Simulation summary

crystal; space group; case; theory; remark; defect formation energy [eV]
InTe; -; neutral Te vacancy in a sheet, 36-atom cell, In-rich; DFT-PBEsol; -; 1.5
LaIrGe2Si; I4mm; neutral Si-on-Ge antisite, 25-atom cell, from the pure elements; DFT-PBEsol; -; -0.2
IrFe14V; Cmmm; neutral antisite vanadium on the iron sublattice (site 2 of 6), 32-atom cell, from the pure elements; DFT-PBEsol; doubtful; -0.5
FeAs2O; Pmc21; neutral copper interstitial (Cu_i), 32-atom cell, from the pure elements; GAM; doubtful: it includes the strain energy of another functional's geometry; 1.5
Cs3PS3; R3m; neutral cesium vacancy (V_Cs), 28-atom cell, from the pure elements; DFT-HSE06; -; 2.1
CdV2Br6; -; neutral bromine vacancy (Vac_Br) (next to 3 V) in a sheet, 27-atom cell, from the pure elements; DFT-r2SCAN; not the ground state; 3.9
WRu3Ge4; R3; neutral Ru-on-W antisite, 32-atom cell, from the pure elements; TM; doubtful: it includes the strain energy of another functional's geometry; -0.9
Sr4RuFeO8; Cmmm; neutral O interstitial, 28-atom cell, from the pure elements; DFT-PBEsol; doubtful; 0.6
LaRhCuZn; R3m; neutral Rh-on-La antisite, 32-atom cell, from the pure elements; DFT-PBEsol; -; 3.3
Zn3HgCd2Se6; P3m1; neutral oxygen interstitial (O_i), 36-atom cell, from the pure elements; MACE-MPA-0 (machine-learned potential); -; -0.4
GaPd5Mg; P4/mmm; neutral palladium vacancy (V_Pd) (11-fold site), 28-atom cell, from the pure elements; mBEEF; doubtful: it includes the strain energy of another functional's geometry; 1.2
RhCaGeSi2; I4mm; neutral germanium vacancy (V_Ge), 25-atom cell, from the pure elements; rMS-RPBEl; doubtful: it includes the strain energy of another functional's geometry; 1.9
Pd3ScMg2; P4/mmm; neutral antisite palladium on the magnesium sublattice (Pd_Mg), 24-atom cell, from the pure elements; WC; doubtful: it includes the strain energy of another functional's geometry; 0.6
Zn5HgS6; P3m1; neutral zinc vacancy (V_Zn) (site 3 of 5), 36-atom cell, from the pure elements; DFT-r2SCAN; -; 4.5
CuAuCa2P2; P-6m2; neutral antisite gold on the calcium sublattice (Au_Ca), 24-atom cell, from the pure elements; DFT-r2SCAN; -; 3.5
ScCo2NiC; P4/mmm; neutral Co-on-Ni antisite, 30-atom cell, from the pure elements; DFT-PBEsol; -; -0.1
Cs2Li2ZrSe4; C222; neutral Li vacancy (site 2 of 2), 36-atom cell, from the pure elements; DFT-r2SCAN; -; 3.3
Cu5Si2S7; C2; neutral nitrogen interstitial (N_i), 28-atom cell, from the pure elements; DFT (LDA); doubtful: it includes the strain energy of another functional's geometry; 1.3
Mo2WNbC2; P21; neutral molybdenum vacancy (V_Mo) (site 1 of 2), 24-atom cell, from the pure elements; DFT-PBEsol; -; 3.4
Cr2W; Fd-3m; neutral antisite chromium on the tungsten sublattice (Cr_W), 24-atom cell, Cr-rich; DFT-PBEsol; -; 0.8
LiH3NI; P21; neutral hydrogen vacancy (V_H) (site 1 of 3), 24-atom cell, from the pure elements; r2SCAN+D3(BJ); -; 2.6
Sc8P3Te3S; R-3m; neutral sulfur self-interstitial (S_i), 30-atom cell, from the pure elements; SCAN+rVV10; doubtful: it includes the strain energy of another functional's geometry; -4.8
TiCrAgS4; P2/m; neutral titanium vacancy (V_Ti), 28-atom cell, from the pure elements; DFT-PBEsol; -; 5.3
Ti6WIr5; Cmmm; neutral Ir vacancy (site 2 of 3), 36-atom cell, from the pure elements; r2SCAN+SOC; doubtful: it includes the strain energy of another functional's geometry; 2.4
SnPdTi6; Pm-3; neutral tin vacancy (V_Sn), 32-atom cell, from the pure elements; optB88-vdW; doubtful: it includes the strain energy of another functional's geometry; 3.3
Ni12PtFe2Mn; I4/mmm; neutral nitrogen interstitial (N_i), 32-atom cell, from the pure elements; r2SCAN+rVV10; doubtful: it includes the strain energy of another functional's geometry; 0.8
Cd3SnSe4; P4/mmm; neutral Sn-on-Cd antisite (site 2 of 2), 32-atom cell, from the pure elements; DFT-r2SCAN; -; 0.6
Al5InAs6; R3; neutral arsenic vacancy (V_As) (site 4 of 4), 24-atom cell, from the pure elements; MACE-MPA-0 (machine-learned potential); -; 2.9
CuScY; I4mm; neutral antisite yttrium on the copper sublattice (Y_Cu), 27-atom cell, from the pure elements; N12; doubtful: it includes the strain energy of another functional's geometry; 1.6
ordered Cd0.6Zn0.4Se0.8Te0.2; Imm2; neutral selenium vacancy (V_Se) (next to 3 Cd and 1 Zn), 30-atom cell, from the pure elements; PET-OMat-S (machine-learned potential); -; 2.5
AuSc3O; I4/mcm; neutral oxygen vacancy (V_O), 30-atom cell, from the pure elements; DFT-PBEsol; -; 6.8
Rh2SrO6; P-31m; neutral oxygen vacancy (V_O), 27-atom cell, from the pure elements; SevenNet-l3i5 (machine-learned potential); -; 1.2